DFT results

CMo$_{2}$N$_{3}$Ta$_{2}$ (C2/m) was studied in DFT (PBEsol), where its ΔH$_{f}$ equals -0.8 eV per atom.
ScTlTe2 (I4/mcm) was studied in PET-MAD-S 1.6 (machine-learned potential), where its ΔH$_{f}$ equals -1.0 eV per atom.
PbGe4 (I-4m2) was studied in DFT-LDA (remark: doubtful: it includes the strain energy of another functional's geometry), where its ΔH$_{f}$ equals 0.2 eV per atom.
the Al-Cu compound Al$_{2}$Cu (P4/mmm) was studied in DFT-LDA, where its ΔH$_{f}$ equals -0.1 eV per atom. As measured, Al2Cu (θ, I4/mcm) has a formation enthalpy of -40.2 kJ/mol.